DFT results

Within DFT-LDA, the (11-20) surface of Cd2HgZn2S5 (space group R3m) (4.0 Å film) is found to have an electron affinity of 3.98 eV.

The (10-10) face of Al5GaN6 (space group P31m, trigonal) (14.1 Å film) was studied in DFT-LDA, where its electron affinity equals 3.09 eV.

Within DFT (PBE), the (110) face of ordered Sc0.5In0.5N (space group P4/mmm, tetragonal) (4.5 Å film) is found to have an electron affinity of 3.49 eV.

The (11-20) surface of AgCuCl2 (space group P3m1) (3.9 Å film) was studied in HSE06 hybrid DFT, where its electron affinity equals 3.25 eV.

The (111) face of Cl6Cs2Ge (space group Fm-3m, cubic) (17.7 Å film) was studied in HSE06 hybrid DFT, where its electron affinity equals 3.90 eV.

Within DFT (PBEsol), a 2D slab of 6H-CdI2 (space group P-3m1, trigonal) (4 layers) is found to have an electron affinity of 4.14 eV.

Within WC, the (0001) surface of hexagonal La2O3 (space group P-3m1) (12.1 Å film) is found to have an electron affinity of 1.42 eV. In the lab, La2O3 (P-3m1) shows an electron affinity of 1.9 eV.

Within revPBE, the (010) surface of orthorhombic ZnGeN2 (space group Pna21) (9.7 Å film) is found to have an electron affinity of 4.34 eV.

Within DFT (PBE), the (11-20) face of As4Ga2In3P (space group R3m, rhombohedral) (8.4 Å film) is found to have an electron affinity of 4.02 eV.

The (100) face of As2In3P (space group I-4m2, tetragonal) (6.4 Å film) was studied in DFT (PBEsol), where its electron affinity equals 4.60 eV.

A 2D slab of SSb6Te8 (space group C2/m, monoclinic) (2 layers) was studied in SCAN, where its electron affinity equals 4.40 eV.

Within DFT (PBE), the (11-20) face of ordered Ga0.5Al0.5N (space group R3m, rhombohedral) (9.4 Å film) is found to have an electron affinity of 3.58 eV.

Within PBE0@PBE, the (110) surface of C (space group Fd-3m) (5.1 Å film, hydrogen-capped) is found to have an electron affinity of 0.59 eV.

The (11-20) face of GeSeSn2Te2 (space group P3m1, trigonal) (6.4 Å film) was studied in DFT-LDA, where its electron affinity equals 4.22 eV.

A 2D slab of ordered Ge0.5Si0.5P was studied in DFT (PBEsol), where its electron affinity equals 4.08 eV.

Within DFT-LDA, the (11-20) surface of wurtzite BP (space group P63mc) (6.3 Å film) is found to have an electron affinity of 4.58 eV.